Calculated properties

Calculations on gaseous Cu(acac)(NCMe) (NCMe: acetonitrile, acac: acetylacetonato) with PBE0-D3(BJ) yield a closest Cu-O separation between the central atom and its ligands of 1.944 Å, a max. Cu-O bond length (central atom to ligand) of 1.967 Å, a Cu-N internuclear separation (center-ligand) of 1.813 Å, an intrinsic atomic orbital partial charge on the central copper of 0.76 e and an atoms-in-molecules (AIM) charge of the central Cu atom of 0.78 e. Calculations on gaseous Cu(tfac) (tfac: trifluoroacetylacetonato) with PBE0-D3(BJ) yield a closest Cu-O separation between the central atom and its ligands of 1.885 Å, a max. Cu-O bond length (central atom to ligand) of 1.889 Å, an intrinsic atomic orbital partial charge on the central copper of 0.73 e and an atoms-in-molecules (AIM) charge of the central Cu atom of 0.71 e.